When a (102) slab of AgCd2AlS4 (space group #121) is calculated with DFT (r2SCAN), the specific surface energy is 0.53 J m⁻².
We ran hybrid DFT (HSE06) on Lu2ScAlO6 (space group #14) and found that its theoretical electronic band gap is 6.49 eV.
We ran DFT (r2SCAN) on a (021) slab of Al3BO6 (space group #62) and found that its specific surface energy is 2.03 J m⁻².
We ran DFT (r2SCAN) on LiVFeGe (space group F-43m) and found that its compression modulus is 67 GPa.